With AM05, we obtain for RbLaAu2Br6 (space group R3) (remark: doubtful: the gap is so narrow that the bands may be crossed or inverted) a calculated electronic band gap of 0.02 eV.
Calculations on InSb (space group Cmcm) (+2.4% biaxial strain in the (010) plane) with LDA yield a density of electronic states g(E) within roughly 0.4 eV on either side of the Fermi level of 0.444 states/eV per atom.
With r²SCAN, we obtain for ordered Cd0.125Hg0.125Zn0.75Se (space group P3m1) (remark: doubtful) an average κL at 300 K of 2.540 W/mK, a c-axis component of the lattice thermal conductivity tensor at 300 K of 0.940 W/mK and an average lattice thermal conductivity of the isotopically pure crystal at 300 K of 2.652 W/mK.
With r²SCAN, we obtain for Ta3AgAu2 (space group C2/m) a density of electronic states g(E) within roughly 0.4 eV on either side of the Fermi level of 0.719 states/eV per atom, a VRH shear modulus G of 74.96 GPa, a modulus of elasticity (Hill average) of 199.8 GPa, a highest phonon frequency at q = 0 for the cell used in the calculation of 168.7 cm^-1, an E_mix (ref. TaAu and TaAg, both P4/mmm) of -15.31 meV atom⁻¹ and a Poisson's ratio from the Hill-averaged bulk and shear moduli of 0.332.
Calculations on Sn3Ge3Pb4 (space group R3m) with GGA-PBEsol (remark: without LO-TO splitting) yield a highest phonon wavenumber at q = 0 (without LO–TO splitting) of 200 cm^-1.
With GGA-PBEsol, we obtain for CaSnSSe (space group Pmm2) a ΔHf of -1.27 eV atom⁻¹.
With v2-sregTM, we obtain for Ba2RuAlO6 (space group Fm-3m) (+3% shear strain between [110] and [001]) (remark: not the ground state) a maximum spin magnetic moment on a single atom of 1.827 μB.
With r²SCAN+D3(BJ), we obtain for WMoS4 (space group P-6m2) (+4.5% biaxial strain in the (0001) plane) an E_strain of 62.16 meV atom⁻¹ and an average in-plane stress (σxx + σyy)/2 (tensile > 0) of 11.65 GPa.
Calculations on MgSnO2 (space group I4mm) (+1% biaxial strain in the (100) plane, other dimensions held) with LDA (remark: without LO-TO splitting) yield a highest phonon wavenumber at q = 0 (without LO–TO splitting) of 582 cm^-1.
With HSE, we obtain for BaInN (space group P4/nmm) a density of electronic states g(E) within roughly 0.2 eV on either side of the Fermi level of 0.204 states/eV per atom, a VRH shear modulus G of 25.19 GPa, a modulus of elasticity (Hill average) of 64.89 GPa, a c11 of 71.46 GPa, a c12 of 32.41 GPa and a c13 of 33.70 GPa.
Calculations on AuIn2SnBi (space group P3m1) with HSE yield a ΔHf of -0.02 eV atom⁻¹.
Calculations on bismuth orthotantalate (space group Pnc2) with HSE06+BSE yield a lowest direct exciton binding energy of 0.345 eV, an optical gap (lowest bright exciton) of 4.197 eV and a 589 nm refractive index with excitonic contributions included of 2.576.